Simulation summary

Co-site P at the commensurate B20 CoSi(001)/TiN(111) heterointerface, Ti-terminated on the TiN side (one solute per 1.15 nm² of interface, lattice-matched at 6:15 surface cells with a 0° twist, mismatch strain of 1.5% and -2.4% taken up by TiN) was studied in PBEsol (remark: not checked against measurements; an idealized interface, with no sites tried inside the TiN; the interface was relaxed in a higher electronic state; the solute relaxes over 1 Å off that site), where its solute segregation energy to the energetically preferred site from a substitutional site in bulk CoSi (negative if bound) equals -3.31 eV. Within RPBE on r2SCAN geometries, W-site Al in amorphous W64B20N16 (sample mean, one value per site) (remark: not checked against measurements; a learned potential made the glass) is found to have an E_f of the substitutional defect relative to bulk Al and bulk W of 0.14 eV. Within r2SCAN+rVV10, the reaction MoO2Cl2 → MoO2Cl* + Cl* at a full inhibitor layer of methanethiol (bound by MeSH → CH3S* + ½ H2; 7.8 per nm²) on Mo(110) (clean surface) (1.54 nm² supercell) (remark: not checked against measurements; a product has no bond to the surface, and might desorb; includes a rearrangement of the surface; the inhibitors move aside, over an unknown barrier) is found to have an energy of the adsorbed products relative to the separated reactants of -0.79 eV. Al substituting for Si in a stack of amorphous SiO2 sandwiched between W(110) electrodes, with 1.8 nm⁻² of excess O (in the a-SiO2 dielectric, 3.0 Å from the terminating plane of the electrode at interface 1, first shell of 4 O, density per area 8.8×10¹³ cm⁻²) was studied in r2SCAN (remark: one site in one model; includes another atom's leaving its site; includes a wider rearrangement of the stack; another form of the defect shifts it differently; only its sign was checked against measurements), where its ΔSBH for electrons (positive = increase in effective work function) equals 0.37 eV. the Y⁺ + SH⁻ ion-pair channel in electron collisions with gas-phase Y(SH) was studied in CCSD(T)//ωB97X-D3(BJ) (remark: not checked against measurements; a ground state's spin is unsure), where its 0 K thermochemical threshold energy equals 7.80 eV. dissociative electron attachment to gas-phase ScCl3(C2H4) yielding Cl⁻ and ScCl2(C2H4) was studied in CCSD(T)//ωB97X-D3(BJ) (remark: not checked against measurements), where its 0 K thermochemical threshold energy equals 1.17 eV. Within LC-ωPBE-D3(BJ)/SMD//B3LYP-D4 with no outer waters, the aqueous conversion of [Fe(C6H4O2)2(H2O)2]⁻ (distorted octahedral, sextet, ligand bound by 4 phenolic O) to [Fe(C6H4O2)2(H2O)]⁻ (trigonal bipyramidal, sextet, ligand bound by 4 phenolic O) (balanced by liquid water; ligand, in any protonation state: catecholate) (remark: not checked against measurements) is found to have a standard free energy change ΔG° at 25 °C of 1.1 kJ/mol. the reaction AlH3F* + RuF4* → RuHF4* + AlH2F* on Al-terminated RuAl(100) was studied in optB88-vdW//rev-vdW-DF2 (remark: the same calculation in rev-vdW-DF2 missed its lab check; the barrier may be too low, as DFT didn't follow the whole path), where its activation energy relative to the separately adsorbed reactants equals 1.64 eV. Within harmonic transition-state theory on r2SCAN+rVV10//rev-vdW-DF2, the Cl-transfer step from adsorbed CH3Cl to the Ni(111) surface, CH3Cl* → CH3* + Cl* (remark: the same calculation in rev-vdW-DF2 missed its lab check on barriers) is found to have a log10 of the forward rate constant in s⁻¹ at 200 °C of 10.8, a log10 of the forward rate constant in s⁻¹ at 300 °C of 11.3, a log10 of the forward rate constant in s⁻¹ at 400 °C of 11.7, a log10 of the reverse rate constant in s⁻¹ at 300 °C, per site at unit coverages of -4.2 and a log10 of the reactive uptake coefficient per gas-surface collision at T = 300 °C of 0.0. Within rev-vdW-DF2, adsorbed NH2 on the (10-11) surface of ruthenium (surface cell area 0.93 nm²) is found to have an E_form per adsorbate (mean, 1.1 nm⁻², reference states NH3(g), H2(g)) of -1.01 eV, an E_form per adsorbate (mean, 4.3 nm⁻², reference states NH3(g), H2(g)) of -0.98 eV, an E_form per adsorbate (mean, 7.6 nm⁻², reference states NH3(g), H2(g)) of -0.82 eV, an E_form per adsorbate (mean, 9.7 nm⁻², reference states NH3(g), H2(g)) of -0.75 eV, an E_form per adsorbate (mean, 10.8 nm⁻², reference states NH3(g), H2(g)) of -0.62 eV and an E_form per adsorbate (mean, 11.9 nm⁻², reference states NH3(g), H2(g)) of -0.45 eV. An O atom (neighbours Ga at 1.84 Å (which has 4 O), Ga at 1.88 Å (3 O), Zn at 2.00 Å (4 O); 2.92 Å from the defect) at an O vacancy (charge +1; the missing O was bonded to 2 Ga and 2 Zn; nearest metals Zn at 1.6 Å, Ga at 1.8 Å, Ga at 2.3 Å, Zn at 2.4 Å and Ga at 3.4 Å) in amorphous multicomponent oxide with In, Ga and Zn cations in a mole ratio of 1:3:2 was studied in r2SCAN (remark: not checked against measurements; a learned potential made the glass; this form is never the stable one in HSE06), where its ¹⁷O Fermi contact term equals -57.3 MHz, its oxygen-17 principal hyperfine parameter A of smallest magnitude equals -46.7 MHz, its principal ¹⁷O hyperfine coupling constant of intermediate magnitude equals -47.0 MHz and its largest-magnitude ¹⁷O A-tensor principal component equals -78.3 MHz. Within LAK on r2SCAN geometries, an H atom (of a hydroxyl; nearest O at 0.978 and 1.88 Å; its O has Ga at 1.91 Å (which has 5 O), Ga at 1.95 Å (5 O)) at interstitial H (charge +1; as a hydroxyl; nearest metals Ga at 2.4 Å, In at 2.5 Å, Ga at 2.5 Å, In at 2.6 Å and In at 3.3 Å) in amorphous In-Ga oxide (In:Ga = 3:1) (remark: such values missed their lab check, which had only other elements; a learned potential made the glass) is found to have a ²H QCC (C_Q) of 0.243 MHz and a quadrupole asymmetry parameter η of 0.10. the B + Rb system (two neutral atoms in free space) (zero of energy at infinitely separated atoms, lowest electronic state obtained) was studied in scalar-relativistic CCSD(T) (remark: not checked against measurements), where its interaction energy at a separation of 0.9 Å equals 70.66 eV, its interaction energy at a separation of 1 Å equals 46.02 eV, its interaction energy at a separation of 1.1 Å equals 30.16 eV, its interaction energy at a separation of 1.2 Å equals 20.06 eV, its interaction energy at a separation of 1.3 Å equals 13.63 eV and its interaction energy at a separation of 1.4 Å equals 9.486 eV. Within r2SCAN+rVV10 on rescaled PBEsol geometries, the (1 3 2) surface plane of NiSi2 (fluorite structure, unreconstructed, vicinal to (111), terraces terminated by a complete Si-Ni-Si trilayer, second most stable edge termination in PBEsol at mid-range chemical potentials, lowest-coordinated atom 5-fold Si, Si excess of 1 per period relative to bulk plus terraces) (remark: not checked against measurements) is found to have a vacuum work function of 4.9 eV. oxygen vacancy near the a-Al2O3/a-SiO2 interface (at a depth of 5.9 Å in amorphous SiO2 from interface 2, 2-fold coordinated by Si) was studied in HSE06 (remark: one site in one model; not converged with the cell's size; this method missed its lab check), where its +2/0 trap level above the valence band edge of amorphous Al2O3 equals 1.85 eV, its E_CBM(a-Al2O3) − ε(+2/0) equals 3.59 eV, its +2/0 trap level above the valence band edge of amorphous SiO2 equals 2.34 eV and its E_CBM(a-SiO2) − ε(+2/0) equals 5.13 eV. Within r2SCAN-D4//ωB97X-D3(BJ), the gas-phase dissociation GeCl4(PMe3) → GeCl4 + PMe3 (remark: not checked against measurements) is found to have a D_0 of 0.49 eV. The reaction Hf(acnac)2* + Hacnac(g) → Hf(acnac)3* + H* (on O) (acnac = 4-iminopent-2-en-2-olate) at a top Hf atom (originally bonded to 5 O) on clean a-HfO2 (1.19 nm² surface cell) was studied in HSE06-D3(BJ)//r2SCAN+rVV10 (remark: not checked against measurements; a state may be metastable; crowded by its periodic images; one patch of a glass that a learned potential made), where its energy of reaction for ligand uptake equals -1.38 eV. Interstitial ruthenium in zinc-blende AlSb was studied in r2SCAN+rVV10, where its Bader charge of the Ru atom in charge state +2 equals -0.51 e, its Bader charge of the Ru atom in charge state +1 equals -0.65 e, its Bader charge of the Ru atom in charge state 0 equals -0.72 e and its Bader charge of the Ru atom in charge state -2 equals -1.94 e. Within PBEsol on r2SCAN+rVV10 geometries, a substrate-free film of 8 cation planes cut parallel to (100) from a halite-type MgO crystal (Fm-3m) (cell: 2×2, cell area: 35 Å², HF uptake: 4 per face per cell) (remark: not checked against measurements; it may have no barrier to the lower form; sensitive to the arrangement of H; only metastable) is found to have a size of the vacuum-level shift from one face to the other of 2.26 eV. An O atom (bonded to 1 In and 2 Ga; 2.71 Å from the defect) at interstitial H (charge -1; as a hydroxyl; nearest metals Zn at 2.3 Å, Ga at 2.3 Å, In at 2.5 Å, Ga at 2.8 Å and In at 2.8 Å) in amorphous InGaZnO4 generated with a cooling rate of 3 K/ps was studied in HSE06 on r2SCAN geometries (remark: such values missed their lab check; a learned potential made the glass; it may ionize in a larger cell; metals trap two of the electrons, and in HSE06 such forms are almost never as stable as charge +1), where its nuclear quadrupole coupling constant C_Q of ¹⁷O equals 5.82 MHz. The reaction Si-O + HF → Si-F + H-O of one molecule with one Si-O bond in glassy SiO_x at x = 1.5 (Si44O66 structural model) (lowest identified by screening such bonds) was studied in r2SCAN on r2SCAN+rVV10 geometries (remark: barely checked against measurements; the glass is a bond-switching model; probably about 0.2 eV too low, to judge by coupled cluster on molecules), where its relative TS energy ΔETS (w.r.t. the gas-phase reactant and guest-free glass) equals 0.35 eV. Within HSE06-D3(BJ)//r2SCAN+rVV10, the reaction SiCl4(g) → SiCl3* + Cl* (dissociative adsorption) at two neighbouring top atoms (bare C and bare C) on otherwise H-covered (000-1) surface of 4H-SiC (0.98 nm² surface cell) (remark: not checked against measurements) is found to have an adsorption energy of the reactant before it reacts (negative values mean binding) of -0.58 eV and a product energy referenced to the separated reactants of -3.07 eV. A surface O atom (bonded to Si, and to Hf of the adsorbate; 0.4 Å below the adsorbate-free surface's top heavy atom) beside the adsorbed product of the step O-H* + Hf(OEt)4 → O-Hf(OEt)3* + EtOH on α-cristobalite SiO2(101) with 4.9 single silanols per nm² (coverage 0.61 per nm²) was studied in HSE06 ΔSCF on r2SCAN+rVV10 geometries (remark: its lab check passed, but had no case like this; the product may have lower forms), where its O 1s binding energy (referenced to the vacuum level of the adsorbate-free surface, calibrated to one measured line) equals 536.56 eV and its O 1s BE shift from the substrate signal equals -1.40 eV. Within r2SCAN molecular dynamics, one impact of a neutral 15 eV He atom on adsorbate-free W(100) (incident along the normal, on a line that passes 1.81 Å from W at the top and 1.89 Å from W at the top, slab at 0 K) (remark: not checked against measurements; one trajectory, not a mean) is found to have a relaxed depth of the He that stays (below the host's highest atom, negative above it) of 8.4 Å, a distance from the He that stays to the nearest W atom (after relaxing) of 1.85 Å and a number of the slab's bonds left broken (between the atoms that remain, after relaxing) of 0.00.